First-principles data

Q: What does DFT (r2SCAN) give for a dilute alloy of Mo in Cu?
A: The SFE slope dγ_SF/dc is 0.808 mJ/m² per at.%, the γSF of the pure metal is 51.1 mJ/m² and the misfit volume ΔV is 5.63 Å^3.